With r2SCAN meta-GGA, we obtain for an O atom (of a hydroxyl; neighbours Ga at 1.93 Å (which has 4 O), In at 2.22 Å (5 O); H at 0.974 Å; 0.97 Å from the defect) at interstitial H (charge -1; as a hydroxyl; nearest metals In at 2.6 Å, Ga at 2.6 Å, Ga at 3.1 Å, In at 3.3 Å and Ga at 3.4 Å) in a-InGaZnO4 at a low density of 5.53 g/cm³ (remark: such values missed their lab check; a learned potential made the glass; metals trap two of the electrons, and in HSE06 such forms are almost never as stable as charge +1; the sign means little, as η is near 1) a ¹⁷O C_Q of 6.88 MHz and an asymmetry parameter η of the electric field gradient tensor of 0.82.